{"formula": "SF₆ on an otherwise clean Ni(111) surface", "case": "undissociated, 1.20 molecules/nm²", "xc": "r2SCAN+rVV10", "remark": "this method missed its lab check; at best metastable, as a reacted form is lower in r2SCAN+rVV10", "adsorption energy E_ads (negative = exothermic) [eV]": -0.29}
{"formula": "Mo((CH3)3CN)2Cl2 adsorbed on Mo(110) precovered with 5.7 CH3 per nm²", "case": "lateral cell area: 1.75 nm²", "xc": "rev-vdW-DF2", "remark": "this method missed its lab check on clean surfaces; a ligand has nearly left the adsorbed molecule", "E_ads (negative if bound) [eV]": -2.47}
{"formula": "SiH2Cl2 adsorbed on Si-terminated tetragonal WSi2(112) precovered with 6.4 Br per nm²", "case": "1.24 nm² cell", "xc": "r2SCAN+rVV10//rev-vdW-DF2", "remark": "the same calculation in rev-vdW-DF2 missed its lab check on clean surfaces; the surface itself rearranges; an adsorbed state may be short-lived; the layer has a lower arrangement that the search missed", "E_ads (negative if bound) [eV]": -0.40, "shift in adsorption energy vs. the clean surface (positive if weaker) [eV]": -0.01}
{"formula": "NH3 adsorbed on Ru(10-15) precovered with 1.2 dmbd per nm²", "case": "1.69 nm² cell, dmbd: 2,3-dimethylbutadiene", "xc": "r2SCAN+rVV10//rev-vdW-DF2", "remark": "the same calculation in rev-vdW-DF2 missed its lab check on clean surfaces", "E_ads (negative if bound) [eV]": -1.33}